First-principles data

When the reaction RuCp2 → C10H9Ru* + H* (by C-H scission, with the H going to the surface's N; RuCp2 = bis(cyclopentadienyl)ruthenium) at a full inhibitor layer of acetylacetone (enol) (bound by Hacac → C5H7O2* + ½ H2; 3.4 per nm²), less one molecule per cell, on bare TiN(100) surface (simulation cell cross-section 1.78 nm²) is calculated with r²SCAN+rVV10, the Bader net atomic charge of the reacting Ti at the saddle point is 1.91 e, the Bader net atomic charge of the reacting N at the saddle point is -1.70 e, the Bader net atomic charge of the reacting C at the saddle point is -0.43 e and the Bader net atomic charge of the reacting H at the saddle point is 0.37 e.